Simulation summary

LDA+U gives orthorhombic CuGeO3 (Pmma) (remark: not the ground state) a largest atomic spin magnetic moment of 0.727 μB.